Crystal & Symmetry & Functional & Main EELS peak energy (TDDFT) [eV] \\
\hline
Y4MnTe7 & #8 & time-dependent r2SCAN & 15.9 \\
V5InC2 & #71 & time-dependent r2SCAN & 21.9 \\
TiMoN2 & P63/mmc & time-dependent r2SCAN & 27.0 \\
cherepanovite (RhAs) & - & time-dependent r2SCAN & 23.4 \\